the aqueous cleavage of the Ti-N bond of TiF3-NHTi(OH)3 (a cluster model of the oxidised surface of a nitride of Ti) by H2O2 (keeping its O-O bond), 3 further explicit waters, etchant at 1 mol/L, a path on which the metal first binds the new group | LC-ωPBE-D3(BJ)/SMD//B3LYP-D4 (remark: this method missed its lab check; the change with temperature is unreliable; the metal has fewer neighbors than in many solids, so may react far more easily than its film; the metal may hold too few waters; ωB97M-V's barriers on metals are below measured ones; forms with a further bridge, which can be much lower, were left out) | log10 of the per-bond transition state theory rate in s⁻¹ at 80 °C in 1 M etchant 8.9
OsAl (Pm-3m), interstitial I (I_i) diffusion, at rest I takes a site of Al and pushes that atom out | RPBE + harmonic transition-state theory on rescaled r²SCAN geometries and vibrations (remark: not checked against measurements; the lowest interstitial has a host atom off its site, which may take a high barrier to reach; the small cell strains the interstitial, raising its energy; the small cell strains the saddle, raising its energy; one saddle of the network is mostly a move of host atoms, with an assumed prefactor; most of the impurity would be trapped at vacancies, so a measured diffusivity would be lower; reaching this path from the most stable site may cost more) | log10 of the diffusion coefficient in m²/s at 100 °C -19.8 | log10 of the diffusion coefficient in m²/s at 400 °C -14.3 | log10 of the diffusion coefficient in m²/s at 800 °C -11.8 | diffusion Ea (local Arrhenius slope, 400 °C) 0.91 eV | log10 of the diffusion pre-exponential factor D0 (m²/s) at 400 °C -7.5
exit-channel complex of the gas-phase Ta(CH3)2Cl3 + Al(CH3)3 → Ta(CH3)3Cl2 + Al(CH3)2Cl ligand exchange, singlet | ωB97X-D3(BJ) | molar entropy at 298 K and 1 bar referenced to the isolated reactants -192.1 J/(mol K) | chlorine–aluminum interatomic distance for the additional bond joining the reactants 2.29 Å | MBO(Cl–Al) for the additional bond between reactants 1 and 2 0.62 | net Hirshfeld charge on the first reactant moiety 0.09 e
saturated AlN(10-10) with one Al–NH2 bond per topmost Al and one N–H bond per topmost N, gain peak (mostly the symmetric N-H stretch of weakly hydrogen-bonded NH2 bonded to Al; the lower in wavenumber of 2 such) in the infrared difference spectrum (after less before, reacting groups only, field normal to the surface, 20 cm-1 line width) of the step N-H* + MoO2Cl2 → N-MoO2Cl* + HCl, 0.9 nm² cell | r²SCAN+rVV10 (remark: not checked against measurements; the product may have lower forms) | IR intensity gained per cell (single-line equivalent at equal height) 3.4 km/mol
gaseous RuCpH(CO), name: carbonyl(cyclopentadienyl)hydridoruthenium | binary-encounter-Bethe (BEB) theory on G0W0 levels//ωB97X-D3(BJ) (remark: not checked against measurements) | ⟨σ_ion v⟩ for Maxwellian electrons at kT_e = 2 eV 1.1e-15 m³/s | ⟨σ_ion v⟩ for Maxwellian electrons at kT_e = 3 eV 6.9e-15 m³/s | ⟨σ_ion v⟩ for Maxwellian electrons at kT_e = 5 eV 3.7e-14 m³/s | ⟨σ_ion v⟩ for Maxwellian electrons at kT_e = 10 eV 1.7e-13 m³/s
ordered Hf0.5Zr0.5O2 (Pc), La incorporated on the Zr sublattice adjacent to Ga incorporated on the Hf sublattice, polar orthorhombic phase, Hf and Zr in alternate (001) planes, charge -1, spin 1/2, about C1 symmetry, nucleus: O with 2 Zr at 2.04 to 2.17 Å and 1 Hf at 2.13 Å, 2.58 Å from the atom with the most spin | hybrid DFT (HSE06) (remark: this charge is never the stable one) | principal component of A(¹⁷O) with the smallest absolute value -0.74 MHz | intermediate-magnitude principal value of the ¹⁷O hyperfine tensor -0.92 MHz | ¹⁷O HFC principal value Aii (greatest in magnitude) -21.1 MHz | core correction A1c to the ¹⁷O Fermi-contact hyperfine coupling 5.61 MHz
bare, unpassivated (101) surface of the anatase polymorph of TiO2, C atom (bonded to 3 H and Ga; one of 3 alike) of intact adsorbed GaMe3, coverage 0.86 per nm² | PBEsol ΔSCF on r²SCAN+rVV10 geometries (remark: not checked against measurements) | C 1s core-level shift relative to C bonded to 3 H and Ga in gas-phase GaMe3 -1.29 eV
Si(110) with a single hydrogen atom chemisorbed on each first-layer silicon atom, etch step (*Si)(*SiH)Si(OH)2 + HF(g) → (*Si)SiF(OH)2 + *SiH2 (HF breaking the Si-Si chain bond; once the site has reacted with 1 H2O), 1.25 nm² cell | transition-state theory on HSE06-D3(BJ)//r²SCAN+rVV10 with a CCSD(T) cluster correction (remark: r2SCAN+rVV10 missed its lab check on barriers) | log base 10 of the number of barrier crossings per second per open site from the gas at 25 °C and 1 Torr -20.8 | log base 10 of the number of barrier crossings per second per open site from the gas at 250 °C and 1 Torr -10.7 | log base 10 of the number of barrier crossings per second per open site from the gas at 600 °C and 1 Torr -5.3 | log10 of the forward rate constant (s⁻¹) at 25 °C, starting from the adsorbed reactant -17.8 | log10 of the forward rate constant (s⁻¹) at 250 °C, starting from the adsorbed reactant -4.8 | log10 of the forward rate constant (s⁻¹) at 600 °C, starting from the adsorbed reactant 2.2
α-cristobalite SiO2(101) with 4.9 single silanols per nm², after adding 4.9 HCl per nm², one impact of a neutral 25 eV Ar atom, incident along the normal, aimed at a point 0.1 Å from the highest Si atom, on a line that passes 1.42 Å from Cl 2.3 Å above the top and 0.07 Å from H 0.8 Å above the top, slab at 0 K, at the moment of the greatest force on the projectile | r²SCAN molecular dynamics (remark: one trajectory, not a mean) | projectile force F_proj 17.1 eV/Å | internuclear distance between the projectile and the closest Cl atom 1.96 Å | projectile depth coordinate measured from the host's highest atom (positive into the solid) -3.28 Å
a regular C-C bond with added S near the interface of SiO2 on the polar faces of 4H-SiC (model 4), 1.1 Å into the 4H-SiC from interface 1, the Si face, (0001), of 4H-SiC against SiO2 | HISS (remark: one site in one model; the defect moves or rebonds away from this site; not checked against measurements) | S binding energy at fixed charge state q = +2 (free-atom reference, positive = bound) 1.64 eV | S binding energy at fixed charge state q = +1 (free-atom reference, positive = bound) 2.46 eV | S binding energy at fixed charge state q = 0 (free-atom reference, positive = bound) 1.39 eV | S binding energy Eb (vs. free atom, positive = bound, EF at the 4H-SiC VBM) 1.64 eV | binding energy relative to an isolated S atom with the Fermi level at midgap of 4H-SiC (positive = bound) 1.39 eV | energy released on binding a free S atom with the Fermi level at the bottom of the 4H-SiC conduction band 1.39 eV
amorphous multicomponent oxide with In, Ga and Zn cations in a mole ratio of 2:3:1, O atom (bonded to 3 In and 1 Ga; 3.56 Å from the defect) at an O vacancy (charge 0; the missing O was bonded to 2 Ga and 1 Zn; nearest metals Ga at 1.5 Å, Zn at 1.8 Å, In at 2.5 Å, Ga at 3.0 Å and Zn at 3.2 Å) | LAK on r²SCAN geometries (remark: such values missed their lab check; a learned potential made the glass; the sign means little, as η is near 1) | ¹⁷O NMR quadrupolar coupling parameter C_Q -2.71 MHz
4H-silicon carbide (P63mc), Mg incorporated on the Si sublattice adjacent to Ga incorporated on the Si sublattice, 4H polytype, charge -1, spin 1, on the hexagonal site of Si and the quasi-cubic site of Si, about C1 symmetry | PBEsol on HSE06 geometries (remark: the ground state is unsure) | net spin magnetization summed over all C sites 1.77 electrons | net spin magnetization summed over all Ga sites 0.01 electrons | net spin magnetization summed over all Mg sites 0.09 electrons | net spin magnetization summed over all Si sites 0.13 electrons
Si vacancy near the interface of HfO2/SiO2 on (110)-oriented Si, 2.7 Å into the Si from interface 4, the lower (110) face of Si against SiO2, at a site bonded to 4 Si | hybrid DFT (HSE06) (remark: one site in one model; this method missed its lab check) | a_iso (29Si, atom with the most spin, q = -1) -285.0 MHz
zinc-blende GaP (F-43m), Mg on Ga's site next to Si on Ga's site, charge 0, Cs symmetry, local vibrational mode: the highest of 4 found about its light atoms, mainly a stretch of P-Si | RPBE at r²SCAN's lattice | harmonic vibrational frequency (64-site supercell, single k-point) 479 cm-1
interstitial tin impurity in amorphous hydrogenated carbon (a-C:H, 36% H), charge 0, mean over cells' lowest sites | PBEsol on r²SCAN geometries (remark: not checked against measurements; the glass is a bond-switching model) | solution energy referenced to bulk Sn 1.26 eV | solution energy relative to a free tin atom -2.30 eV
amorphous multicomponent oxide with In, Ga and Zn cations in a mole ratio of 1:4:1, Ga atom (bonded to 4 O; 2.69 Å from the defect) at an O vacancy holding two H (charge +2; as one H on metal and a hydroxyl; the missing O was bonded to 3 Ga and 1 Zn; nearest metals Ga at 1.8 Å, Ga at 2.0 Å, Ga at 2.4 Å, Zn at 2.7 Å and Ga at 3.5 Å) | DFT (r2SCAN) (remark: such values missed their lab check; a learned potential made the glass) | nuclear quadrupole coupling constant C_Q of ⁷¹Ga 9.0 MHz | asymmetry ηQ of the quadrupole coupling tensor 0.54
hydroxylated (-111) surface of monoclinic HfO2 with 2.3 terminal OH/nm² and 2.3 bridging OH/nm², band of the antisymmetric Hf-O stretch of O bonded to three Hf and Si (one mode per cell) at the reacting site after the step O-H* + SiH3(NSi2H6) → O-SiH3* + disilazane, 1.3 nm² cell | DFT (PBEsol) (remark: the product may have lower forms) | mean internuclear distance r of the bonds taking part in the stretch 2.202 Å
Sn on In's site near the interface of amorphous HfO2 on amorphous In3GaZn2O8, 4.0 Å into the amorphous In3GaZn2O8 from interface 2, at a site bonded to 5 O, Fermi level at the VBM of amorphous In3GaZn2O8, against grey Sn and tetragonal In | hybrid DFT (HSE06) (remark: one site in one model; a hybrid's energy for a metal is a doubtful reference; not checked against measurements) | formation energy, charge state +1 -2.11 eV
elementary step N2H4* → NH2NH* + H* on O-covered Ru(10-15) with 8.9 preadsorbed O atoms per nm², 1.35 nm² cell | RPBE//rev-vdW-DF2 (remark: not checked against measurements; the layer rearranges into a higher form than its reference, and a lower one may exist; the search may have missed a lower arrangement of the layer) | surface reaction energy ΔE, each adsorbate in its own cell 0.65 eV
an O vacancy near the interface of amorphous Al2O3 on monolayer MoS2, 1.5 Å into the amorphous Al2O3 from interface 1, at a site bonded to 3 Al | HISS (remark: one site in one model; one charge is only metastable; includes a wider rearrangement of the stack; not converged with the cell's size; a charge may be bound only by the small cell; a lower structure may be missing; the same calculation in HSE06 missed its lab check) | trap energy above the valence band of 1L MoS2, +2/+1 transition 3.76 eV
SiHCl3* dissociation to SiCl3* + H* on the (10-12) face of Si-terminated TaSi2 carrying 3.9 N(CH3)2 per nm², 1.53 nm² cell | harmonic transition-state theory on optB88-vdW//rev-vdW-DF2 (remark: the same calculation in rev-vdW-DF2 missed its lab check on clean surfaces' barriers; the barrier may be too low, as DFT didn't follow the whole path; may be too fast, as any rise to the separated fragments isn't counted) | 200 °C forward rate constant, log10(k/s⁻¹) 0.6 | 300 °C forward rate constant, log10(k/s⁻¹) 2.7 | 400 °C forward rate constant, log10(k/s⁻¹) 4.2 | log10 of the unblocked reaction probability per gas-surface encounter at 300 °C (no blocking by the layer) -9.4
adsorbate-free Si(001)-(2×1), neutral Te atom on Si's site, 2.36 nm² cell | RPBE//r²SCAN+rVV10 (remark: r2SCAN+rVV10 missed its lab check; a structure isn't fully relaxed; its electronic state is in doubt; may include the trapping of the dopant's carrier) | ΔE_seg (L9 → L3, trough site between dimer rows), <0 favourable -0.65 eV | energy of the atom in the fourth layer between the dimer rows relative to the ninth layer -0.58 eV
amorphous Ga-Zn oxide (Ga:Zn = 2:1), O atom (bonded to 2 Ga and 1 Zn at 1.84 to 1.98 Å), defect-free, quenched sample 4 | r²SCAN with semicore states (remark: such values missed their lab check; a learned potential made the glass) | ¹⁷O NMR quadrupolar coupling parameter C_Q -2.05 MHz
free-standing (001) slab of monoclinic (P21/c) Hf0.5Zr0.5O2 with 6 cation layers, Hf and Zr in alternate planes, 2×1 cell, bare, doped with 1 Mg for Hf and 1 O vacancy per 53 Å² cell, dopants in the middle layers | r²SCAN on r²SCAN+rVV10 geometries (remark: not checked against measurements; its sign can depend on which middle layer the dopants took) | vacuum-level offset relative to its undoped value (high-E_vac face minus low-E_vac face, labelled prior to doping) 0.29 eV